First-principles data

Task: estimate the PBEsol result for Li substituting for Ge (site 1 of 2) in Ge3N4 (P31c) (1 in 12) (remark: doubtful: the cell isn't fully relaxed).
Answer: substitutional energy 5.11 eV

Q: What does PBEsol give for a nitrogen-on-oxygen substitution in rhombohedral BaB2PbO6 (#148) (1 in 24)?
A: The substitutional energy is 4.73 eV.

Q: What does optB88-vdW give for Cs substituting for Ba in BaPd5 (P6/mmm) (1 in 6) (remark: doubtful: it includes the strain energy of another functional's geometry)?
A: The substitutional energy is 2.91 eV.

Task: estimate the PBEsol result for a zirconium-on-gallium substitution in zinc blende GaN (1 in 16) (remark: doubtful).
Answer: substitutional energy -0.02 eV

Task: estimate the LDA result for a nitrogen-on-selenium substitution (next to 3 Mg and 3 Sc) in trigonal MgScSe2 (#164) (1 in 18) (remark: doubtful: it includes the strain energy of another functional's geometry).
Answer: substitutional energy 0.30 eV

Task: estimate the optB88-vdW result for a germanium-on-indium substitution in cubic Y6In2N (#225) (1 in 8) (remark: doubtful: it includes the strain energy of another functional's geometry).
Answer: substitutional energy -0.01 eV

Task: estimate the HSE06+D3(BJ) result for a tellurium-on-iodine substitution in orthorhombic ordered ZrI0.5Br2.5 (#38) (1 in 4).
Answer: substitutional energy 0.97 eV

Q: What does PBEsol give for a hafnium-on-tantalum substitution in cubic TlTaF6 (#225) (1 in 4) (remark: doubtful)?
A: The substitutional energy is 1.14 eV.

Q: What does optB88-vdW give for a chromium-on-silicon substitution (site 1 of 2) in trigonal Pt2Si (#157) (1 in 9) (remark: doubtful: it includes the strain energy of another functional's geometry)?
A: The substitutional energy is 2.21 eV.

Q: What does PET-OMat-S+D3(BJ) (machine-learned potential) give for a phosphorus-on-sulfur substitution (site 4 of 5) in triclinic ordered GaTe0.375S0.625 (#1) (1 in 10)?
A: The substitutional energy is 1.29 eV.

Task: estimate the r2SCAN result for a lutetium-on-indium substitution in 3R-CuInO2 (1 in 7).
Answer: substitutional energy -4.77 eV

Q: What does r2SCAN+rVV10 give for a mercury-on-indium substitution (site 2 of 3) in rhombohedral ordered In0.375Ga0.5Al0.125N (#160) (1 in 9)?
A: The substitutional energy is 3.36 eV.

Task: estimate the LDA result for a nickel-on-rhodium substitution in a sheet of RhSbS3 (1 in 8) (remark: doubtful: it includes the strain energy of another functional's geometry).
Answer: substitutional energy 0.87 eV

Task: estimate the LDA result for an indium-on-niobium substitution in C15 NbCr2 (1 in 8) (remark: doubtful: it includes the strain energy of another functional's geometry).
Answer: substitutional energy 0.33 eV

Q: What does HSE06 give for a zirconium-on-calcium substitution in hexagonal CaNi3Si2 (#191) (1 in 6) (remark: doubtful: it includes the strain energy of another functional's geometry)?
A: The substitutional energy is -0.46 eV.

Q: What does r2SCAN give for a nickel-on-copper substitution (4-fold site) in monoclinic Sr3Cu9Al2 (#12) (1 in 18)?
A: The substitutional energy is -0.04 eV.

Q: What does LDA give for a gallium-on-silicon substitution in monoclinic Ba2SiS4 (#11) (1 in 4) (remark: doubtful: it includes the strain energy of another functional's geometry)?
A: The substitutional energy is 1.65 eV.

Q: What does optB88-vdW give for an arsenic-on-antimony substitution (4-fold site) in orthorhombic Sr2Ag4BiSb3 (#21) (1 in 9) (remark: doubtful: it includes the strain energy of another functional's geometry)?
A: The substitutional energy is -0.02 eV.

Task: estimate the HSE06 result for a tin-on-gallium substitution (site 2 of 3) in triclinic ordered Ga0.75Al0.25As0.5Sb0.5 (#1) (1 in 12) (remark: doubtful: it includes the strain energy of another functional's geometry).
Answer: substitutional energy 1.21 eV

Task: estimate the r2SCAN+SOC result for a zinc-on-silver substitution in trigonal Ca3Ag3As2Sb (#157) (1 in 18) (remark: doubtful: it includes the strain energy of another functional's geometry).
Answer: substitutional energy 0.81 eV

Task: estimate the r2SCAN+rVV10 result for Se substituting for Te (site 1 of 5) in Pb7HgTe8 (Pmmm) (1 in 16).
Answer: substitutional energy -0.28 eV

Q: What does r2SCAN+SOC give for Ga substituting for Ge in GeBiTe3 (P-1) (1 in 6) (remark: doubtful: it includes the strain energy of another functional's geometry)?
A: The substitutional energy is -0.81 eV.

Q: What does BEEF-vdW give for a carbon-on-oxygen substitution in tetragonal La2O (#123) (1 in 8) (remark: doubtful: it includes the strain energy of another functional's geometry)?
A: The substitutional energy is 5.44 eV.

Q: What does r2SCAN give for a zirconium-on-tungsten substitution in D019 WIr3 (1 in 6)?
A: The substitutional energy is -1.97 eV.

Q: What does HSE06 give for a niobium-on-tungsten substitution in cubic WIrO6 (#225) (1 in 4)?
A: The substitutional energy is -1.02 eV.

Task: estimate the r2SCAN+D3(BJ) result for Ge substituting for B (next to 1 F and 3 O) in BiB2O4F (P32) (1 in 6).
Answer: substitutional energy 4.55 eV

Q: What does BEEF-vdW give for S substituting for C in UB2C (R-3m) (1 in 6) (remark: doubtful: it includes the strain energy of another functional's geometry)?
A: The substitutional energy is 1.55 eV.

Q: What does BEEF-vdW give for an indium-on-tin substitution (next to 1 Ag and 5 Sb) in orthorhombic AgSn5Sb4 (#69) (1 in 15) (remark: doubtful: it includes the strain energy of another functional's geometry)?
A: The substitutional energy is -0.02 eV.

Task: estimate the PBEsol result for a tin-on-arsenic substitution in tetragonal ZrPt5As (#123) (1 in 4).
Answer: substitutional energy -0.23 eV

Q: What does MACE-MPA-0 (machine-learned potential) give for a lead-on-tin substitution in monoclinic Sr2CaSnTe4 (#10) (1 in 4)?
A: The substitutional energy is -0.39 eV.

Task: estimate the r2SCAN+SOC result for an indium-on-palladium substitution (next to 4 Ca and 8 Pd) in tetragonal CaTaPd6 (#123) (1 in 24) (remark: doubtful: it includes the strain energy of another functional's geometry).
Answer: substitutional energy 0.04 eV

Q: What does HSE06 give for a sulfur-on-phosphorus substitution in rhombohedral SrGe2P2 (#166) (1 in 14) (remark: doubtful: it includes the strain energy of another functional's geometry)?
A: The substitutional energy is -0.10 eV.